Formula & Space group & System & Method & Calculated smallest direct gap [eV] & measured \\
\hline
Mg$_2$ZnSSe$_2$ & Cmc2$_1$, no. 36 & (100)-oriented surface, film 6.2 angstroms in thickness & HISS+SOC & 3.913 & - \\
Ca2Cu2PAs & P-6m2 & (11-20) surface, 4.1 Å film & optB86b-vdW & 0.932 & - \\
Pt$_2$STe$_3$ & C2/m, no. 12 & 2D form, 1 layer thick & r2SCAN+D3(BJ) & 0.750 & - \\
B3 lithium chloride & - & (110)-oriented surface, film 3.8 angstroms in thickness & LAK & 6.712 & bulk LiCl (rock-salt, Fm-3m): band gap 9.5 eV (approximate) \\
CdHg$_2$Zn$_2$S$_5$ & R3m, no. 160 & (11-20)-oriented surface, film 4.0 angstroms in thickness & hybrid DFT (HSE06) & 2.807 & - \\
Zn$_5$S$_2$SeTe$_2$ & I-4m2, no. 119 & (100)-oriented surface, film 6.1 angstroms in thickness & HISS & 2.500 & - \\
SrAlSiH & P3m1, no. 156 & - & GW (G₀W₀@r2SCAN) & 1.843 & - \\
Ba$_4$SbTe$_2$Br & I4/mmm, no. 139 & (100)-oriented surface, film 10.3 angstroms in thickness & HISS & 1.366 & - \\
K$_2$HgTe$_2$ & C2/m, no. 12 & - & HISS & 2.783 & - \\
KHfO$_3$ & C2/c, no. 15 & (001)-oriented surface, film 8.3 angstroms in thickness & HSE12s & 4.793 & - \\
tristrontium diarsenide (Sr$_3$As$_2$) & Immm, no. 71 & (010)-oriented surface, film 11.9 angstroms in thickness & HISS+SOC & 0.889 & - \\
Cu$_2$AlBS$_4$ & I-4, no. 82 & - & MS1 & 2.210 & - \\